First-principles data

η-Mn3N2 in I4/mmm, (101) surface, 8.2 Å film by r²SCAN (remark: not the ground state) -> near-Fermi-level density of states (DOS, window half-width ≈ 0.2 eV) 0.433 states/eV per atom, spin polarization near the Fermi level -16.86 %, maximum site-projected spin moment 3.712 μ_B
α-AgGaO2 in R-3m, Li substituting for Ag, 1 in 7 by SCAN+rVV10 (remark: doubtful: it includes the strain energy of another functional's geometry) -> substitutional energy -2.06 eV
Al2Ga5Sb7 in #119, substitutional tin impurity at the antimony site (site 4 of 4), 14.3% Sn doping by r²SCAN (remark: doubtful: the k-mesh, or the interpolation on it, may be too coarse) -> mean dopant–neighbour distance over the 4 closest atoms 2.693 Å
Zn9Au2Ca3 in #12, neutral gold self-interstitial, 28-atom host supercell, chemical potentials taken from the elemental phases by r2SCAN+SOC (remark: doubtful: it includes the strain energy of another functional's geometry) -> E_form 0.38 eV
InIr2Zr in #139, (100) surface plane, 8.6 Å slab by HSE12s+SOC -> near-Fermi-level density of states (DOS, window half-width ≈ 0.2 eV) 0.422 states/eV per atom
GaCuSr2 in #160, substitutional sodium impurity at the strontium site (site 1 of 2), substitution level 1/14 by PET-MAD-S 1.6 (machine-learned potential) -> substitutional energy 0.74 eV
Cd3SbBr3 in #6, substitutional gallium impurity at the cadmium site (site 1 of 3), substitution level 1/12 by HSE06 (remark: doubtful) -> substitutional energy 1.49 eV
AlCuLaSi2 in #119 by PET-OMat-S (machine-learned potential) -> G_Hill 35.55 GPa, Hill-averaged Young's modulus 94.72 GPa, elastic stiffness constant C11 152.7 GPa, elastic stiffness constant C12 52.71 GPa, elastic stiffness constant C13 79.61 GPa, elastic stiffness constant C33 118.5 GPa
Ag3MnS4 in #121 by SevenNet-0 (machine-learned potential) -> bulk modulus 62 GPa
InAlBa3O6 in #63 by GGA-PBEsol -> formation energy -2.59 eV per atom
LiNbO3-type zinc tin trioxide in #161, substitutional beryllium impurity at the zinc site, substitution level 1/8 by GGA-PBEsol -> substitutional energy -1.62 eV
Fe2CoPt3 in P4/mmm, Ni substituting for Co, 25% Ni by GGA-PBEsol -> near-Fermi-level density of states (DOS, window half-width ≈ 0.4 eV) 0.944 states/eV per atom, spin polarization near the Fermi level -38.73 %, total magnetization of the cell 33.5 μ_B, maximum site-projected spin moment 2.917 μ_B
NiRhYB2C in #119, (100) surface plane, 3.6 Å slab by GGA-PBEsol -> near-Fermi-level density of states (DOS, window half-width ≈ 0.2 eV) 0.480 states/eV per atom
BiPd9Nb2 in #123, neutral palladium vacancy defect (site 1 of 4), 24-atom host supercell by r²SCAN -> near-Fermi-level density of states (DOS, window half-width ≈ 0.4 eV) 0.619 states/eV per atom
FeZr3 in #63, (100) surface plane, 8.1 Å slab by HSEsol (remark: doubtful: the run may have ended in a false, metastable or unconverged electronic or spin state) -> WF 3.22 eV
InAgMgSe2S in #8 by SCAN -> hole eff. mass (directional harmonic avg.) 0.895 m_e
SnIr in #164, substitutional cadmium impurity at the tin site, substitution level 1/18 by HSE06 -> near-Fermi-level density of states (DOS, window half-width ≈ 0.4 eV) 0.298 states/eV per atom
CdAl4P4S in Cm by r²SCAN -> hole eff. mass (directional harmonic avg.) 0.433 m_e, median photon energy hν for optical transitions 5.381 eV
ScMoB2 in Amm2, neutral Mo vacancy, 28-atom cell by HSE06 -> near-Fermi-level density of states (DOS, window half-width ≈ 0.4 eV) 0.349 states/eV per atom
Ni2TaGe3 in #123 by PBEsol+DMFT -> largest local d moment surviving at long times in the paramagnet 0.036 μ_B, largest instantaneous d-shell magnetic moment 0.962 μ_B, quasiparticle mass enhancement 1.089
Co2AgAl in P3m1 by HSE06 -> total magnetic moment per atom 1.03 μB per atom
Cd6SSe2Te3 in #25, neutral interstitial copper, 24-atom host supercell, chemical potentials taken from the elemental phases by r²SCAN -> E_form 1.94 eV
Al6Rh5Ru in #71, substitutional gallium impurity at the aluminum site (next to 6 Rh and 2 Ru), substitution level 1/12 by GGA-PBEsol -> near-Fermi-level density of states (DOS, window half-width ≈ 0.4 eV) 0.180 states/eV per atom
Rh2Nb2AsP in #11 by optB86b-vdW (remark: doubtful: it includes the strain energy of another functional's geometry) -> formation energy -0.73 eV per atom
Co2CsS2 in #139, (101) surface plane, 10.7 Å slab by r²SCAN -> mean nearest-neighbor separation 2.493 Å, vertical distance between the film's topmost and bottommost nuclei 10.09 Å, minimum nearest-neighbour distance 2.188 Å
Zr2Hf3CN4 in #12, substitutional tungsten impurity at the zirconium site, substitution level 1/6 by r²SCAN -> unit-cell edge length a 5.580 Å, cell parameter along the b axis 3.222 Å, length of lattice vector c 13.30 Å, mean dopant–neighbour distance over the 6 closest atoms 2.278 Å, volume change per atom -1.275 %
SnY2N in #194, substitutional oxygen impurity at the nitrogen site, substitution level 1/8 by HSE06 -> substitutional energy -2.12 eV
Ru3Ta, slab cut parallel to the (0001) plane, around 9 angstroms thick, outermost ruthenium swapped out for rhodium by BLYP -> near-Fermi-level density of states (DOS, window half-width ≈ 0.2 eV) 1.012 states/eV per atom
Ta2Si (ditantalum silicide) in #140 by vdW-DF -> near-Fermi-level density of states (DOS, window half-width ≈ 0.4 eV) 0.599 states/eV per atom
GaBP2 in #115, neutral interstitial hydrogen, 32-atom host supercell by r²SCAN -> maximum host-atom displacement 0.630 Å
Ge2ZrF8 in #12, 2D form, 3 layers thick by vdW-DF2 -> calculated minimum direct band gap 4.725 eV
PdGaV6 in #200 by MACE-MPA-0 (machine-learned potential) -> average volume per atom 13.7 Å3/atom